First-principles data

Compound; Symmetry; System; Functional; Remark; Isotropic ³¹P hyperfine coupling a [MHz]; Axial ³¹P hyperfine coupling b (A∥ = a + 2b) [MHz]
zinc-blende GaP; F-43m, No. 216; Si-vacancy pair (Si_Ga–Vac_Ga), charge -1, spin 1/2, about C1 symmetry, nucleus: P with 3 Ga at 2.31 to 2.33 Å, 3.63 Å from the atom with the most spin; DD-PBE0 on HSE06 geometries; "rough, as it's sensitive to the k-mesh; the isotropic part lacks core polarization"; 25.9; 5.86